First-principles data

Crystal & Space group & System & Method & Remark & Result \\
\hline
K₂PtC₂ (potassium platinum carbide) & P3̄m1, #164 & +4.5% isotropic strain within the (112̄0) plane & PET-OMat-S (machine-learned potential) & - & strain energy Es 50.23 meV per atom; average of the two in-plane principal stresses (tension taken as positive) 6.500 GPa \\
NiCu & C2/m & -1.2% uniaxial strain along [010] & DFT (LDA) & - & mean atomic volume 10 Å^3/atom \\
BaSnS₂ (barium tin sulfide) & P2₁/c, #14 & uniaxially strained by +2% along [010], zero transverse strain & DFT-PBEsol & - & mh* (harmonic average over directions) 0.392 m0; strain energy Es 1.493 meV per atom; uniaxial tensile stress (negative in compression) 0.821 GPa \\
ordered Ba₀.₅Sr₀.₅ZrO₃ & Pmm2, #25 & uniaxially strained by +3% along [001], zero transverse strain & DFT (LDA) & - & computed minimum direct band gap 3.621 eV \\
ordered Mg₀.₅Zn₀.₅SiN₂ & P2₁, #4 & - & DFT-PBE & doubtful & mh* (harmonic average over directions) 1.299 m0 \\
ordered ZnS₀.₅Se₀.₅ & P4/mmm, #123 & - & PET-OMAD-S (machine-learned potential) & - & mean atomic volume 17 Å^3/atom \\
Sr₃Zr₂SnO₉ (strontium zirconium tin oxide) & P4/mmm, #123 & - & DFT-PBE & - & formation energy -2.9 eV per atom \\
Pt₆PbSb (platinum lead antimonide) & P4/mmm, #123 & -0.75% strain applied along the [110] axis & PET-OMat-S (machine-learned potential) & - & mean atomic volume 17 Å^3/atom \\